Computed values

compound; space group; system; functional; remark; highest zone-center phonon [cm-1]; measured
ordered Hg1.5Zn1.5P2; P-43m, no. 215; -; PET-OMat-S (machine-learned potential); without LO-TO splitting; 239; -
rock salt SSr; Fm-3m, no. 225; -; PBEsol+D3(BJ); without LO-TO splitting; 200; zone-centre TO phonon 185 cm⁻¹
alpha-Li3N; -; under uniaxial strain of -0.5% in the [0001] direction; GGA-PBEsol; without LO-TO splitting; 705; -
ScZnInO4; R3m; -; r2SCAN+rVV10; without LO-TO splitting; 640; -